DFT results

Crystal	Symmetry	Functional	H₂ mass uptake (step 1) [%]
Zr₆ZnSn	#225	r2SCAN	0.51
Zr₈Bi	#63	r2SCAN	0.54
Ti₃MoRh	#63	r2SCAN	0.38
Sc₄NiAg₃	#123	r2SCAN	0.36